aqueous ScCl2(H2O)-OSc(OH)2(H2O) + HF2⁻ reaction (Sc–O cleavage, Sc2O3 cluster model), plus 3 explicit H2O, etchant conc. 1 M, route beginning with attachment of the incoming group to the metal; PBE0-D3(BJ)/SMD//B3LYP-D4 (remark: this method missed its lab check; includes the metal's uptake of water; the metal may hold too few waters; forms with a further bridge, which can be much lower, were left out); free energy of intermediate 3 with respect to the isolated reactants at 25 °C (bond not yet cleaved, metal bearing a new group other than water) -108.9 kJ/mol; G(TS4) − G(separated reactants) for Sc-O cleavage at 25 °C -92.6 kJ/mol; ΔG of the product complex vs. separated reactants (25 °C) -112.2 kJ/mol
the gas-phase dissociative electron attachment e⁻ + SbMe2(NEt2) → SbMe2 + NEt2⁻; B2GP-PLYP-D3(BJ)//ωB97X-D3(BJ) (remark: not checked against measurements); minimum energy thermochemically required for the reaction at 0 K 1.55 eV
Co in Fm-3m, S(i) migration, ferromagnetic state; RPBE + harmonic transition-state theory (remark: not checked against measurements; most of the impurity would be trapped at vacancies, so a measured diffusivity would be lower); common logarithm of the diffusion constant in m² s⁻¹ at 100 °C -23.0; common logarithm of the diffusion constant in m² s⁻¹ at 400 °C -15.2; common logarithm of the diffusion constant in m² s⁻¹ at 800 °C -11.6; activation energy for diffusion from the Arrhenius slope at 400 °C 1.30 eV; base-10 logarithm of the Arrhenius prefactor for diffusion in m²/s at 400 °C -5.5
silicon dangling bond back-bonded to three N atoms with an H atom added, near the interface of Si3N4 on GaN(1-100), 4.5 Å into the a-Si3N4 from interface 1; hybrid DFT (HSE06) (remark: one site in one model; a lower structure may be missing; not checked against measurements); H binding energy at fixed charge state q = +1 (free-atom reference, positive = bound) 1.52 eV; H binding energy at fixed charge state q = 0 (free-atom reference, positive = bound) 3.83 eV; Eb vs. free H atom (EF = EV of GaN, positive when bound) 2.43 eV; Eb vs. free H atom (EF = Ev + Eg/2 in GaN, > 0 if bound) 2.20 eV; binding energy with respect to free atomic hydrogen for a Fermi level at the GaN conduction-band edge (positive means favourable) 3.80 eV
cubic Y2O3 in Ia-3, Hf(Y)–V(O), charge 0, spin 1/2, on the Y site with 6 O at a mean 2.28 Å, about C1 symmetry, nucleus: Hf with 5 O at 2.06 to 2.23 Å, part of the defect, 4.1 Å from the atom with the most spin; DD-PBE0 on HSE06 geometries; net spin within the atom's Voronoi cell 0.062 electrons
splitting of adsorbed SiH3CH3 into adsorbed SiH2CH3 and one hydrogen adatom on Si-terminated CoSi2(111) with silicon predeposited at an areal density of 16.1 atoms/nm², 1.12 nm² surface supercell; optB88-vdW//rev-vdW-DF2 (remark: the same calculation in rev-vdW-DF2 missed its lab check on clean surfaces' barriers; it binds differently on the clean surface); TS energy shift, covered minus clean surface, gas-referenced 0.20 eV
amorphous ternary oxide containing gallium and zinc in a mole ratio of 1 to 2, Ga atom (with a share of the trapped electrons; neighbours O at 1.84, 1.88 and 1.92 Å; nearest metal Zn at 2.53 Å; 1.54 Å from the defect) at an O vacancy (charge 0; the missing O was bonded to 2 Ga and 2 Zn; nearest metals Ga at 1.5 Å, Zn at 1.5 Å, Ga at 1.9 Å, Zn at 2.9 Å and Ga at 3.5 Å); LAK on r2SCAN geometries (remark: such values missed their lab check; a learned potential made the glass; the sign means little, as η is near 1); ⁷¹Ga QCC (C_Q) 14.9 MHz; ηQ 0.87
β-Si3N4(0001) with NH2 and NH coverages of 6.0 and 6.0 nm⁻², band of the antisymmetric N-H stretch of hydrogen-bonded NH2 bonded to Si (one mode per cell) at the reacting site after the step N-H* + RuCp2 → N-Ru(C5H5)* + CpH, 1.5 nm² supercell; DFT (PBEsol) (remark: not checked against measurements; the product may have lower forms); absolute IR intensity A per cell (E-field perpendicular to the surface) 36 km/mol
Ni(CH2CHCH2)2* → Ni(CH2CHCH2)(CH2CHCH)* + H* on the Si-terminated NiSi2(111) surface with 5.2 CH2CHCH2/nm² preadsorbed, 1.15 nm² surface supercell; harmonic transition-state theory on optB88-vdW//rev-vdW-DF2 (remark: the same calculation in rev-vdW-DF2 missed its lab check on clean surfaces' barriers; the layer has a lower arrangement that the search missed; the layer rearranges into a higher form than its reference, and a lower one may exist; the search may have missed a lower arrangement of the layer; any barrier to entering the layer is left out; may be too fast, as any rise to the separated fragments isn't counted); log10 of the reactive uptake coefficient at 300 °C, excluding site blocking by the layer -15.2
single K atom on unsupported 1H-phase MoSe2 monolayer with a pore left by removing one Mo and its full shell of six Se; RPBE on r2SCAN+rVV10 geometries (remark: not checked against measurements; the empty opening is metastable; leaving the opening costs more); activation energy for penetration of the sheet from the site where it lands 1.03 eV
Hf-O hydrolysis TS in water, Hf(OH)F2-OHf(OH)3 cluster model of HfO2, 3 further explicit waters, in pure water, hydrolysis; at this point: Hf-O breaks; ωB97M-V/SMD//B3LYP-D4; bond order (Wiberg) of the Hf–O linkage to the departing fragment 0.06; central Hf atomic charge (IAO) 1.85 e; net atomic charge of the leaving O from IAO population analysis -0.84 e
Si, Tc(Si), spin-polarized, total moment 1 μB at charge state 0 and 0 μB at charge state -1; HISS (remark: such values missed their lab check); free-to-bound emission linewidth at 0 K (electron capture in charge state 0) 0.12 eV; free-to-bound emission linewidth at 0 K (hole capture in charge state -1) 0.12 eV